{"formula": "single Mo adatom on 1 ML pseudomorphic Ir/Cu(111)", "xc": "DFT (PBEsol)", "remark": "the same calculation in r2SCAN+rVV10 missed its lab check on metal adatoms; the added element's arrangement is assumed", "E_ads (vs. isolated atom, negative = bound) [eV]": -5.859}